Computed values

## clean monoclinic HfO<sub>2</sub>(-111) surface, C atom (bonded to 3 H and C; 3.8 Å above the adsorbate-free surface's top heavy atom; one of 2 alike) of intact adsorbed SiH3(NiPr2), adsorbate coverage of 0.76 per nm²
r2SCAN+rVV10 results
remark: at best metastable, as a reacted form is lower
bond length C-H: 1.09 Å
bond length C-C: 1.53 Å

## Ti(N(CH3)2)2Cl2 adsorbed on Si-terminated C54-TiSi2(111) precovered with 8.8 Cl per nm², cell cross-section 1.36 nm^2
r2SCAN+rVV10//rev-vdW-DF2 results
remark: the same calculation in rev-vdW-DF2 missed its lab check on clean surfaces; the surface itself rearranges; the layer rearranges into a lower form than its reference; the search may have missed a lower arrangement of the layer; may include a further rebuilding of the surface; it binds differently on the clean surface
change in adsorption energy from the clean surface (positive if weaker): 1.23 eV

## NH<sub>3</sub>-assisted aqueous H<sub>2</sub>O<sub>2</sub> oxidation of Si-H in the SiH<sub>2</sub>(SiH<sub>3</sub>)-H model cluster of silicon, 3 more explicit waters, c(etchant) = 1 mol/L, etchant preassembled, oxidation in multiple steps
LC-ωPBE-D3(BJ)/SMD//B3LYP-D4 results
remark: this method missed its lab check; the change with temperature is unreliable
log10 of the Eyring rate per bond in s⁻¹ (80 °C, 1 mol/L of preassociated etchant): -8.0

## amorphous In-Ga oxide (In:Ga = 3:1), In atom (bonded to 5 O and 1 H; to 6 O without the defect; 2.06 Å from the defect) at interstitial H (charge -1; as H on metal; nearest metals In at 1.8 Å, In at 2.1 Å, In at 2.8 Å, In at 2.9 Å and In at 3.5 Å)
HSE06 on r2SCAN geometries results
remark: such values missed their lab check, which had only other elements; a learned potential made the glass; usually not the lowest form at this charge
quadrupole coupling C_Q of ¹¹⁵In: 169 MHz